Calculated properties

Formula; System; Theory; Remark; Result
Bi2Te2Se/HfNBr bilayer; -; r2SCAN+rVV10 with HSE06 band edges; this method failed a lab check: barrier for holes; valence band discontinuity ΔEv (positive if higher in HfNBr) -1.380 eV
film of TaCo2Ga on AlGaN2(0001); -; r2SCAN with HSE06 band edges; this method failed its lab check; "electron barrier height 1.18 eV; hole barrier height 3.01 eV"
orthorhombic AlGaN2(010)/cubic TiC(100) interface; -; r2SCAN+rVV10; this method missed its lab check; out-of-plane electronic dielectric constant of the film 4.75
tetragonal Ni3P(100)/monoclinic B4C(010) interface; -; r2SCAN+rVV10; -; "closest atomic contact across the interface 1.91 Å; interface dipole Δ 0.10 eV"
cubic HfN(100) on a tetragonal LiOH(001) substrate; -; r2SCAN+rVV10 with HSE06 band edges; this method failed a lab check: a barrier's change between two metals on one substrate; "electron barrier height 0.43 eV; hole barrier height 5.75 eV"
orthorhombic PtGe2(010)/β-MoTe2(001) interface; -; r2SCAN+rVV10; -; "separation work 0.62 J m-2; closest atomic contact across the interface 2.68 Å; work function difference (PtGe2 minus MoTe2) -0.06 eV"
Fd-3m Ge(110) on F-43m InSb(110); -; r2SCAN+rVV10; -; "separation work 1.17 J m-2; closest atomic contact across the interface 2.59 Å; interface dipole Δ 0.57 eV"
Pb(111) on Ti2N(111); -; r2SCAN+rVV10; -; "ideal work of separation (W_sep) 1.57 J m-2; interfacial work of adhesion (bounded above by 2γ of the metal) 0.93 J m-2; equilibrium wetting angle θeq 0 °; equilibrium interfacial distance d0 2.44 Å"
Cmcm NbB(001) on C2/m CuAl(11-2); -; r2SCAN+rVV10; -; "separation work 3.74 J m-2; closest atomic contact across the interface 2.16 Å; work function difference (NbB minus CuAl) -0.95 eV"
Sn_Si substitutional impurity at the CoSi2(001)∥Si(001) interface, sevenfold-coordinated variant; at a coverage of 1.69 × 10¹⁴ atoms cm⁻²; r²SCAN; "the contact is strongly strained; a lone dopant may differ; an idealized interface; this method failed its lab check"; "energy change on moving the impurity from the main interface site to a substitutional site in the silicon interior 0.11 eV; energy at the substitutional site in the seventh Si atomic layer relative to the main interface site 0.09 eV; E_rel (substitutional, Si atomic layer 3, main interface site = 0) 0.03 eV; energy at the substitutional site in the second Si atomic layer relative to the main interface site 0.14 eV; relative energy E_rel on a lattice site in the 1st atomic plane of Si (main interface site taken as zero) 0.42 eV; energy of the interstitial configuration at the interface, measured from the primary interface site 0.13 eV"
Pbcn Mo2C(111) on Pnma YCuS2(100); -; r2SCAN+rVV10; -; "closest atomic contact across the interface 2.39 Å; interface dipole Δ -0.25 eV"
CoAl(110) on N-terminated tungsten carbide-type TaN(0001); -; r2SCAN+rVV10; -; "ideal work of separation (W_sep) 4.22 J m-2; interfacial work of adhesion (bounded above by 2γ of the metal) 4.22 J m-2; equilibrium wetting angle θeq 55 °; equilibrium interfacial distance d0 1.32 Å"